First-principles data

Task: estimate the r²SCAN+rVV10 result for the reaction N-H* + N-Mg(C5H5)* → (N)2Mg* + CpH (later ligand exchange; following N-H* + MgCp2 → N-Mg(C5H5)* + CpH; the grafted Mg is bonded to one N and two NH2 of the surface) on NH₂/NH-terminated β-Si₃N₄(0001) (6.0 and 6.0 nm⁻², respectively) (calculated in a cell of 1.50 square nanometers).
Answer: TS bond length of the new H-C bond 1.20 Å, TS bond length of the scissile N-H bond 1.70 Å, Mg-C distance at the transition state (a bond that the reaction breaks, shortest of 5) 2.52 Å, Mg-C distance at the transition state (a bond that the reaction breaks, longest of 5) 3.43 Å and lower bound for the imaginary frequency ν‡ at the saddle point 228 cm-1

Q: What does r²SCAN+rVV10 give for the reaction O-H* + InMe3 → O-InMe2* + CH4 (first ligand exchange) on hydroxylated hexagonal La2O3(0001), with 10.0 OH per nm² (1.20 nm² cell)?
A: The transition-state interatomic distance of the H–C bond made in the reaction is 1.75 Å, the transition-state interatomic distance of the In–O bond made in the reaction is 2.20 Å, the d(O–H) at the TS (bond cleaved) is 1.04 Å, the d(In–C) at the TS (bond cleaved) is 2.75 Å and the lower bound on the imaginary vibrational wavenumber of the transition state is 123 cm-1.

Task: estimate the r²SCAN+rVV10 result for the reaction N2H4(g) + C2H5* → N2H3* + C2H6(g) (exchange with a surface group; the molecule's H atom bonds to the surface group's C atom, and the rest of the molecule stays on the surface) at a surface Al atom on AlN(0001) that is otherwise H-covered (H on three top atoms in four, a neighbouring Al bears H, 1.00 nm² cell) (remark: the surface rearranged as it relaxed).
Answer: TS bond length of the new H-C bond 1.50 Å, TS bond length of the scissile N-H bond 1.19 Å, TS bond length of the scissile Al-C bond 2.72 Å and lower bound for the imaginary frequency ν‡ at the saddle point 1188 cm-1

Q: What does r²SCAN+rVV10 give for the reaction H(g) + CH3* → CH4(g) (abstraction by a radical) at a surface C atom on otherwise hydrogen-terminated diamond(111) (C-H at a neighbouring site, 0.88 nm² periodic surface cell)?
A: The transition-state interatomic distance of the H–C bond made in the reaction is 1.50 Å, the TS bond length of the C–C bond that is cleaved is 1.92 Å and the lower bound on the imaginary vibrational wavenumber of the transition state is 1248 cm-1.

Q: What does r²SCAN+rVV10 give for the reaction O-H* + AlEt3 → O-AlEt2* + C2H6 (first ligand exchange) on a-InGaZnO₄ surface with an areal OH density of 6.9 × 10¹⁴ cm⁻² (calculated in a cell of 1.16 square nanometers) (remark: one patch of a glass that a learned potential made)?
A: The TS bond length of the new H-C bond is 1.43 Å, the TS bond length of the new Al-O bond is 2.81 Å, the TS bond length of the scissile O-H bond is 1.21 Å, the TS bond length of the scissile Al-C bond is 2.14 Å and the lower bound for the imaginary frequency ν‡ at the saddle point is 921 cm-1.

Q: What does r²SCAN+rVV10 give for the reaction O-H* + Zr(MeCp)2Me(OMe) → O-Zr(MeCp)2(OMe)* + CH4 (first ligand exchange) on hydroxylated α-Al₂O₃(0001), with 15.3 bridging OH per nm² (calculated in a cell of 1.37 square nanometers) (remark: crowded by its periodic images)?
A: The TS bond length of the new H-C bond is 1.56 Å, the TS bond length of the new Zr-O bond is 2.46 Å, the TS bond length of the scissile O-H bond is 1.10 Å, the TS bond length of the scissile Zr-C bond is 2.49 Å and the lower bound for the imaginary frequency ν‡ at the saddle point is 290 cm-1.

Task: estimate the r²SCAN+rVV10 result for the reaction O-H* + InMe3 → O-InMe2* + CH4 (first ligand exchange) on hydroxylated wurtzite ZnO(101̄0) with 3.0 terminal OH, 3.0 bridging OH and 3.0 H₂O per nm² (cell cross-section 1.34 nm² parallel to the surface).
Answer: transition-state interatomic distance of the H–C bond made in the reaction 1.39 Å, transition-state interatomic distance of the In–O bond made in the reaction 2.19 Å, d(O–H) at the TS (bond cleaved) 1.27 Å, d(In–C) at the TS (bond cleaved) 2.40 Å and lower bound on the imaginary vibrational wavenumber of the transition state 1111 cm-1

Task: estimate the r²SCAN+rVV10 result for the reaction O-H* + InMe3 → O-InMe2* + CH4 (first ligand exchange) on hydroxylated rutile SnO2(110), with 4.7 terminal OH and 4.7 bridging OH per nm² (1.29 nm² cell) (remark: other bonds change too; sensitive to the slab's thickness).
Answer: transition-state interatomic distance of the H–C bond made in the reaction 1.55 Å, transition-state interatomic distance of the In–O bond made in the reaction 2.20 Å, d(O–H) at the TS (bond cleaved) 1.15 Å, d(In–C) at the TS (bond cleaved) 2.37 Å and lower bound on the imaginary vibrational wavenumber of the transition state 664 cm-1

Task: estimate the r²SCAN+rVV10 result for the reaction H2O(g) + C2H5* → OH* + C2H6(g) (exchange with a surface group; the molecule's H atom bonds to the surface group's C atom, and the rest of the molecule stays on the surface) at a surface Ga atom on GaN(0001) with co-adsorbed H on surrounding sites (3/4 ML H, with an H-terminated Ga neighbour, 1.05 nm² supercell).
Answer: transition-state interatomic distance of the H–C bond made in the reaction 1.38 Å, d(O–H) at the TS (bond cleaved) 1.29 Å, d(Ga–C) at the TS (bond cleaved) 2.19 Å and lower bound on the imaginary vibrational wavenumber of the transition state 1156 cm-1